rhombohedral ZnSiN2 in R-3m, #166; GLLB-SC; hole effective mass (harmonic mean over directions) 0.689 m_e
Cs2SeI4 in I4/mmm; DFT-HSE06 (remark: doubtful); hole effective mass (harmonic mean over directions) 6.513 m_e